Simulation summary

[Au(NH2OH)(H2O)]⁺ cation in water, linear, singlet, ligand bound by 1 amine N, protonated at O on N; ligand, in any protonation state: hydroxylamine / ωB97M-V/SMD//B3LYP-D4 with no outer waters / Wiberg bond index between Au and the amine N of the ligand: 0.45 / Au–OH₂ bond order (Wiberg): 0.29
aqueous [Au(C2H4NO2)(H2O)], linear, singlet, ligand bound by 1 amine N; ligand, in any protonation state: glycinate / ωB97M-V/SMD//B3LYP-D4 with no outer waters / Wiberg bond index between Au and the amine N of the ligand: 0.47 / Au–OH₂ bond order (Wiberg): 0.28